1. amorphous InGaZnO4 (cooled at 270 K/ps), In atom (bonded to 5 O at 2.07 to 2.20 Å), defect-free, quenched sample 2: DFT (r2SCAN) (remark: such values missed their lab check, which had only other elements; a learned potential made the glass) ¹¹⁵In nuclear quadrupole coupling constant (C_Q) -186 MHz, asymmetry parameter of the nuclear quadrupole interaction 0.64